A slab model of the (110) surface of NiFe (approximately 10 Å thick, with Mn on the outermost Fe sites) was studied in GGA-PBEsol, where its work function equals 4.48 eV.